DFT results

TiO2, Si migration by the interstitial mechanism, anatase, charge +4 by HSE (remark: this method missed its lab check) → activation energy for 3D migration 1.81 eV